Simulation summary

DFT (PBE) gives Al2AsGaP2 [P3m1] (under biaxial strain of +1.5% in the (10-10) plane) an electron effective mass of 0.37 m₀. GLLB-SC predicts that BaHf2O6Sr [P4/mmm] ([110]–[001] shear strain: +1.5%) (remark: doubtful: the result may have an error that comes from the set-up or the analysis) has an electron effective mass of 0.57 m₀. DFT (PBEsol) gives Nb2O6Sr [P4/mmm] (under biaxial strain of +1.5% in the (001) plane) (remark: doubtful) an electron effective mass of 0.40 m₀. PBE+D3(BJ) gives AlBr4Li [P-4m2] an electron effective mass of 0.22 m₀. DFT (PBE) predicts that GaH2O4Y [Pm] (under biaxial strain of -1% in the (001) plane) has an electron effective mass of 0.39 m₀. DFT (PBEsol) predicts that Mg3SbH3 [Pm-3m] has an electron effective mass of 0.23 m₀. PBE+D3(BJ) predicts that CGe [R-3m] has an electron effective mass of 0.29 m₀. DFT (PBEsol) gives Si5Ge7 [C2] (remark: doubtful) an electron effective mass of 0.16 m₀. DFT (PBE) predicts that Al2LiNaO4 [Pc] (under biaxial strain of +1% in the (100) plane) has an electron effective mass of 0.45 m₀. DFT (PBE) predicts that AlIn2N7Sc4 [R3m] has an electron effective mass of 0.48 m₀. RPBE predicts that AlGaIn2O6 [P-6m2] has an electron effective mass of 0.22 m₀. LDA (VWN) predicts that Bi2Pb2Se5 [P-3m1] (remark: doubtful: the gap is so narrow that the bands may be inverted) has an electron effective mass of 0.13 m₀. DFT (PBE) gives ordered Ga0.5Sc0.5N [P3m1] (constrained to the GaAlN2 lattice) an electron effective mass of 0.28 m₀. RPBE predicts that cubic O2Zr (at a pressure of 6 GPa) has an electron effective mass of 0.78 m₀. WC gives ordered Ge0.5Si0.5O2 [P63] an electron effective mass of 0.56 m₀. DFT (PBEsol) predicts that AlBAs2 [I212121] (-1% uniaxial strain along [001]) has an electron effective mass of 0.34 m₀.